Calculated properties

With transition-state theory on r2SCAN+rVV10, we obtain for the reaction [C2H3O2]* + WF6 → F* + [C2H3O2]WF5* at a full inhibitor layer of acetic acid (bound by AcOH → C2H3O2* + ½ H2; 7.4 per nm²), less one molecule per cell, on bare (110) face of tungsten (lateral cell area 1.48 nm², under 10 Pa of gas) (remark: not checked against measurements; a higher saddle may lie on the way; an unconfirmed saddle; the adsorbed precursor is ionized, so this holds only at about one per cell; with estimated vibrations) a Arrhenius activation energy of the reaction from the adsorbed state (400 °C) of 2.65 eV, a log10 of the prefactor of the reaction from the adsorbed state in s⁻¹ (400 °C) of 11.0, a log10 of the rate constant of the reaction from the adsorbed state in s⁻¹ (400 °C) of -8.8 and a log10 of the forward rate per site in s⁻¹, ignoring the reverse reaction (400 °C) of -12.9.
Calculations on the reaction [CH3S]* + HfCl4 → Cl* + [CH3S]HfCl3 at a full inhibitor layer of methanethiol (bound by MeSH + OH* → CH3S* + H2O; 3.3 per nm²) on OH-terminated amorphous HfO2 (6.7 OH nm⁻²) (lateral cell area 1.19 nm², under 10 Pa of gas) with transition-state theory on optB88-vdW//r2SCAN+rVV10 (remark: not checked against measurements; from a constrained structure, not a true saddle; one patch of a glass that a learned potential made; the constraint may raise the top; the products lie above the transition state; with estimated vibrations) yield a log10 of the rate constant of the reaction from the adsorbed state in s⁻¹ (250 °C) of 2.8.
Calculations on tricarbonyl(2,3-dimethylbutadiene)ruthenium adsorbed on (0001) surface of ruthenium with all fcc hollow sites occupied by hydrogen atoms (lateral cell area 1.01 nm², under 10 Pa of gas) with transition-state theory on r2SCAN+rVV10 (remark: not checked against measurements; another reaction may be faster) yield a log10 of the equilibrium fractional coverage by the intact molecule, ignoring reactions (250 °C) of -7.6.
With rev-vdW-DF2//r2SCAN+rVV10, we obtain for H2 adsorbed on TiN(111) with the next layer's N sites all occupied by O, H on one in three O, and the product of MoO2Br2 reacting at O-H* to give O-MoO2Br* and HBr (slab cell with a surface area of 0.93 nm²) (remark: not checked against measurements; the reference surface relaxed to a lower form) a molecular adsorption energy (negative if bound) of -0.07 eV.
Calculations on hydridodimethylaluminium adsorbed on a full inhibitor layer of butanethiol (bound by BuSH → C4H9S* + ½ H2; 6.1 per nm²), less one molecule per cell, on bare (111) face of copper (lateral cell area 1.48 nm², under 10 Pa of gas) with transition-state theory on r2SCAN+rVV10 (remark: not checked against measurements; with estimated vibrations) yield a log10 of the equilibrium fractional coverage by the intact molecule, ignoring reactions (250 °C) of 0.0.
With rev-vdW-DF2//r2SCAN+rVV10, we obtain for the reaction O-[C3H9Si]* + Ta(NtBu)(NMe2)3 → O-Ta(NtBu)(NMe2)2* + [C3H9Si]NMe2 (Ta(NtBu)(NMe2)3 = (tert-butylimido)tris(dimethylamido)tantalum) at a full inhibitor layer of (dimethylamino)trimethylsilane (bound by SiMe3(NMe2) + H* → SiC3H9* + C2H7N; 2.8 per nm²), less one molecule per cell, on OH-terminated amorphous SiO2 (4.1 OH nm⁻²) (slab cell with a surface area of 1.45 nm²) (remark: not checked against measurements; one patch of a glass that a learned potential made; the slab has a lower form) a reaction energy (from the separated reactants to the adsorbed products) of 0.98 eV and a reaction energy (from the separated reactants to the separated products) of 0.29 eV.
Calculations on tris(tert-butoxy)(hydroxy)silane adsorbed on a full inhibitor layer of (dimethylamino)trimethylsilane (bound by SiMe3(NMe2) → SiC5H14N* + ½ H2; 2.0 per nm²), less one molecule per cell, on bare (110) face of molybdenum (slab cell with a surface area of 1.54 nm²) with r2SCAN+rVV10 (remark: not checked against measurements) yield a molecular adsorption energy (negative if bound) of -1.27 eV.